Simulation summary

formula	space group	functional	net magnetization [μB/atom]
Cd2Co	Fddd	vdW-DF2	0.34